- Al₆W₃O₁₆ [P1̄]: r²SCAN+U K_0 212 GPa
- K₃InSb₂ [Ibam], temperature: 300: r²SCAN+rVV10 c-axis lattice thermal conductivity at room temperature from the Boltzmann transport equation with r2SCAN 0.73 W m-1 K-1